{"formula": "buckled-dimer Si₀.₅Ge₀.₅(100)p(2×2) surface without adsorbates", "case": "Cl atom (bonded to Si of the surface) of reacted TiCl4 (split into Cl3Ti (on Ge and Si) and Cl (on Si)), at a coverage of 0.82/nm²", "xc": "HSE06 ΔSCF on r²SCAN+rVV10 geometries", "remark": "not checked against measurements; one random arrangement of the alloy; other products may be lower", "core-level Cl 2p3/2 binding-energy shift (relative to Cl bonded to Ti in gaseous TiCl4) [eV]": -2.48}
{"formula": "cubic yttria", "sg": "#206", "case": "Y-site Al (AlY), charge +2, C2 symmetry, local vibrational mode: the 2nd highest of 2, mainly a stretch of O-Al", "xc": "PBEsol at r²SCAN's lattice", "remark": "its lab check passed, but had no case like this; may lie within the host's longitudinal optical band", "harmonic wavenumber [cm-1]": 599}
{"formula": "C₂H₄ on the unpassivated (10-10) face of wurtzite ZnO", "case": "non-dissociative adsorption, θ = 0.75 nm⁻²", "xc": "ωB97M-V//r²SCAN+rVV10", "adsorption energy (negative if bound) [eV]": -0.81}
{"formula": "an O vacancy near the interface of Hf0.5Zr0.5O2/SiO2 on Si(001)", "case": "2.7 Å into the amorphous Hf0.5Zr0.5O2 from interface 2, the first interface of SiO2 with Hf0.5Zr0.5O2, at a site bonded to 1 Hf + 2 Zr", "xc": "HISS", "remark": "one site in one model; shallow levels aren't counted; includes a wider rearrangement of the stack; a lower structure may be missing", "stable charge with the Fermi level at the VBM of Si [e]": 2, "stable charge with the Fermi level at the CBM of Si [e]": 0.00}
{"formula": "gas-phase ion-pair formation e⁻ + NiMe2(tmeda) → NiMe2⁻ + tmeda⁺ + e⁻", "case": "tmeda: tetramethylethylenediamine", "xc": "PBE0-D3(BJ)//ωB97X-D3(BJ)", "remark": "not checked against measurements", "thermochemical threshold energy at 0 K [eV]": 6.96}
{"formula": "Ba-substituted rocksalt SrO (4 Ba_Sr per 16-f.u. cell)", "case": "SQS, no configurational averaging, zero stress, space group: P1", "xc": "HSE06 on r²SCAN+rVV10 geometries", "remark": "not checked against measurements", "calculated band gap [eV]": 3.97}
{"formula": "MgO", "sg": "Fm-3m", "case": "B on Mg's site next to Na on Mg's site, charge -1, spin 1/2, about Cs symmetry, nucleus: Mg with 6 O at 2.05 to 2.13 Å and 1 B at 2.53 Å, 2.53 Å from the atom with the most spin, mean of 2 alike", "xc": "PBEsol on HSE06 geometries", "quadrupole coupling eQVzz/h of ²⁵Mg [MHz]": -1.21, "net spin on the atom (in its Voronoi cell) [electrons]": 0.009}
{"formula": "K atom dissolved interstitially in amorphous Ni₅₅W₄₅", "case": "relaxed from the largest voids, site-averaged", "xc": "DFT (r2SCAN)", "remark": "not checked against measurements; a learned potential made the glass", "solution energy (against bulk K) [eV]": 5.51}
{"formula": "α-Al2O3", "sg": "R-3c", "case": "Ca on Al's site next to F on O's site, in its lowest form at each charge", "xc": "DD-r²SCAN", "remark": "not checked against measurements", "relaxation volume (charge -2, Fermi level at the valence band top) [Å³]": 17.6, "relaxation volume (charge -2, Fermi level at the conduction band bottom) [Å³]": 1.5, "slope of the formation energy with tensile biaxial strain in the (001) plane (charge -2, Fermi level at the valence band top) [meV/%]": -781, "slope of the formation energy with tensile strain under uniaxial stress along [100] (charge -2, Fermi level at the valence band top, minimum over orientations) [meV/%]": -308, "slope of the formation energy with tensile strain under uniaxial stress along [100] (charge -2, Fermi level at the valence band top, maximum over orientations) [meV/%]": -252}
{"formula": "reaction N2H4* → 2 NH2* on Ru(0001) precovered with 1.9 (MeCp) per nm²", "case": "slab area 1.59 × 10⁻¹⁴ cm² per cell", "xc": "RPBE//rev-vdW-DF2", "activation barrier from the adsorbed reactant [eV]": 0.43, "reverse activation barrier from the separately adsorbed products [eV]": 2.03}
{"formula": "ScAl7N8", "sg": "Cm", "case": "Be on Al's site, an ordered alloy, on the 2a site with 4 N neighbours at a mean 1.91 Å", "xc": "DD-RSH-CAM", "remark": "the carriers may be the host's own; a charge may not be stable; this method missed its lab check", "transition level above valence band (+1/0) [eV]": 0.89}
{"formula": "zircon-type ZrSiO₄", "case": "Si-site Sb (SbSi)", "xc": "DFT (r2SCAN)", "unpaired electrons (charge +1)": 0.0, "unpaired electrons (charge 0)": 1, "unpaired electrons (charge -1)": 0.0, "local moment on the Sb atom (charge 0, in its PAW sphere) [μB]": 0.25}